Compound	Space group	Functional	Remark	Result	observed
orthorhombic BaSrCuGeSi2	Fmmm	r2SCAN	metallic, and in good metals electrons carry most of the heat	Wiedemann–Franz estimate of κe at T = 300 K 11 W m⁻¹ K⁻¹; Pugh's ratio B/G 1.31; P-wave velocity VP 5.07 km s⁻¹; transverse acoustic velocity 3.12 km s⁻¹; Debye velocity 3.44 km s⁻¹; Debye temperature θD 353 K; minimum lattice thermal conductivity κ_min 0.75 W m⁻¹ K⁻¹	-
tetragonal ZrAgAl2	P4/mmm	r2SCAN	metallic, and in good metals electrons carry most of the heat	Wiedemann–Franz estimate of κe at T = 300 K 55 W m⁻¹ K⁻¹; Pugh's ratio B/G 1.75; P-wave velocity VP 5.78 km s⁻¹; transverse acoustic velocity 3.29 km s⁻¹; Debye velocity 3.66 km s⁻¹; Debye temperature θD 418 K; minimum lattice thermal conductivity κ_min 1.0 W m⁻¹ K⁻¹	-
Mo2N	R-3m	r2SCAN	metallic, and in good metals electrons carry most of the heat	κe at 300 K (Wiedemann–Franz, PBEsol) 25 W m⁻¹ K⁻¹; Pugh's ratio B/G 3.39; P-wave velocity VP 6.90 km s⁻¹; transverse acoustic velocity 3.17 km s⁻¹; Debye velocity 3.58 km s⁻¹; Debye temperature θD 466 K; minimum lattice thermal conductivity κ_min 1.4 W m⁻¹ K⁻¹	-
hexagonal YMgPd	P-62m	r2SCAN	metallic, and in good metals electrons carry most of the heat	Wiedemann–Franz estimate of κe at T = 300 K 13 W m⁻¹ K⁻¹; Pugh's ratio B/G 4.18; P-wave velocity VP 4.22 km s⁻¹; transverse acoustic velocity 1.80 km s⁻¹; Debye velocity 2.03 km s⁻¹; Debye temperature θD 217 K; minimum lattice thermal conductivity κ_min 0.56 W m⁻¹ K⁻¹	-
cubic TaNb	Pm-3m	r2SCAN	metallic, and in good metals electrons carry most of the heat	Wiedemann–Franz estimate of κe at T = 300 K 45 W m⁻¹ K⁻¹; Pugh's ratio B/G 3.81; P-wave velocity VP 4.50 km s⁻¹; transverse acoustic velocity 1.98 km s⁻¹; Debye velocity 2.24 km s⁻¹; Debye temperature θD 254 K; minimum lattice thermal conductivity κ_min 0.68 W m⁻¹ K⁻¹	Nb0.5Ta0.5 (alloy, Im-3m): Debye temperature = 261 K
hexagonal Hf4InSnN2	P-6m2	r2SCAN	metallic, and in good metals electrons carry most of the heat	Wiedemann–Franz estimate of κe at T = 300 K 29 W m⁻¹ K⁻¹; Pugh's ratio B/G 1.76; P-wave velocity VP 4.79 km s⁻¹; transverse acoustic velocity 2.72 km s⁻¹; Debye velocity 3.03 km s⁻¹; Debye temperature θD 353 K; minimum lattice thermal conductivity κ_min 0.87 W m⁻¹ K⁻¹	-
Ba3Al2Sn2	Immm	r2SCAN	metallic, and in good metals electrons carry most of the heat	Wiedemann–Franz estimate of κe at T = 300 K 7.6 W m⁻¹ K⁻¹; Pugh's ratio B/G 1.53; P-wave velocity VP 3.68 km s⁻¹; transverse acoustic velocity 2.18 km s⁻¹; Debye velocity 2.41 km s⁻¹; Debye temperature θD 217 K; minimum lattice thermal conductivity κ_min 0.41 W m⁻¹ K⁻¹	-
cubic Y3Pd20P6	Fm-3m	r2SCAN	metallic, and in good metals electrons carry most of the heat	Wiedemann–Franz estimate of κe at T = 300 K 11 W m⁻¹ K⁻¹; Pugh's ratio B/G 4.27; P-wave velocity VP 4.78 km s⁻¹; transverse acoustic velocity 2.02 km s⁻¹; Debye velocity 2.28 km s⁻¹; Debye temperature θD 272 K; minimum lattice thermal conductivity κ_min 0.79 W m⁻¹ K⁻¹	-
orthorhombic Sc4GeS2	Cmcm	r2SCAN	metallic, and in good metals electrons carry most of the heat	κe at 300 K (Wiedemann–Franz, PBEsol) 7.2 W m⁻¹ K⁻¹; Pugh's ratio B/G 1.81; P-wave velocity VP 6.52 km s⁻¹; transverse acoustic velocity 3.67 km s⁻¹; Debye velocity 4.09 km s⁻¹; Debye temperature θD 453 K; minimum lattice thermal conductivity κ_min 1.1 W m⁻¹ K⁻¹	-
tetragonal Pd5InS	P4/mmm	r2SCAN	metallic, and in good metals electrons carry most of the heat	Wiedemann–Franz estimate of κe at T = 300 K 18 W m⁻¹ K⁻¹; Pugh's ratio B/G 3.82; P-wave velocity VP 4.52 km s⁻¹; transverse acoustic velocity 1.99 km s⁻¹; Debye velocity 2.25 km s⁻¹; Debye temperature θD 267 K; minimum lattice thermal conductivity κ_min 0.75 W m⁻¹ K⁻¹	-
tetragonal Cu7Ag	P4/mmm	r2SCAN	metallic, and in good metals electrons carry most of the heat	Wiedemann–Franz estimate of κe at T = 300 K 340 W m⁻¹ K⁻¹; Pugh's ratio B/G 3.05; P-wave velocity VP 4.82 km s⁻¹; transverse acoustic velocity 2.30 km s⁻¹; Debye velocity 2.59 km s⁻¹; Debye temperature θD 335 K; minimum lattice thermal conductivity κ_min 0.99 W m⁻¹ K⁻¹	-
tetragonal CaMgGa2Al	I-4m2	r2SCAN	metallic, and in good metals electrons carry most of the heat	Wiedemann–Franz estimate of κe at T = 300 K 63 W m⁻¹ K⁻¹; Pugh's ratio B/G 1.26; P-wave velocity VP 5.71 km s⁻¹; transverse acoustic velocity 3.54 km s⁻¹; Debye velocity 3.91 km s⁻¹; Debye temperature θD 423 K; minimum lattice thermal conductivity κ_min 0.94 W m⁻¹ K⁻¹	-
orthorhombic CaCuZn2	Cmcm	r2SCAN	metallic, and in good metals electrons carry most of the heat	Wiedemann–Franz estimate of κe at T = 300 K 47 W m⁻¹ K⁻¹; Pugh's ratio B/G 1.82; P-wave velocity VP 3.97 km s⁻¹; transverse acoustic velocity 2.24 km s⁻¹; Debye velocity 2.49 km s⁻¹; Debye temperature θD 281 K; minimum lattice thermal conductivity κ_min 0.67 W m⁻¹ K⁻¹	-
orthorhombic Ca2AgSi3	Fmmm	r2SCAN	metallic, and in good metals electrons carry most of the heat	Wiedemann–Franz estimate of κe at T = 300 K 16 W m⁻¹ K⁻¹; Pugh's ratio B/G 1.39; P-wave velocity VP 6.17 km s⁻¹; transverse acoustic velocity 3.74 km s⁻¹; Debye velocity 4.13 km s⁻¹; Debye temperature θD 443 K; minimum lattice thermal conductivity κ_min 0.98 W m⁻¹ K⁻¹	-
tetragonal LaRu2GeP	I4mm	r2SCAN	metallic, and in good metals electrons carry most of the heat	Wiedemann–Franz estimate of κe at T = 300 K 26 W m⁻¹ K⁻¹; Pugh's ratio B/G 1.55; P-wave velocity VP 5.34 km s⁻¹; transverse acoustic velocity 3.14 km s⁻¹; Debye velocity 3.48 km s⁻¹; Debye temperature θD 396 K; minimum lattice thermal conductivity κ_min 0.94 W m⁻¹ K⁻¹	-
hexagonal Ni3Pd3Ge2Si	P-62m	r2SCAN	metallic, and in good metals electrons carry most of the heat	Wiedemann–Franz estimate of κe at T = 300 K 43 W m⁻¹ K⁻¹; Pugh's ratio B/G 3.01; P-wave velocity VP 5.33 km s⁻¹; transverse acoustic velocity 2.56 km s⁻¹; Debye velocity 2.88 km s⁻¹; Debye temperature θD 364 K; minimum lattice thermal conductivity κ_min 1.0 W m⁻¹ K⁻¹	-